DFT results

bare TiN(100), reaction Ru(EtCp)2 → C14H17Ru* + H* (by C-H scission, on the surface's metal atoms; Ru(EtCp)2 = bis(ethylcyclopentadienyl)ruthenium) at a full inhibitor layer of (dimethylamino)dimethyl(octyl)silane (bound by SiMe2(nOct)(NMe2) → SiC12H28N* + ½ H2; 1.1 per nm²), less one molecule per cell,, 1.78 nm² cell
functional: optB88-vdW//r2SCAN+rVV10
remark: not checked against measurements; its electronic state is in doubt
transition-state energy relative to the separated reactants: 0.18 eV
activation barrier relative to the adsorbed state: 1.59 eV
shift of the transition-state energy by the inhibitor, inhibited less uninhibited surface, each at its best site: -0.03 eV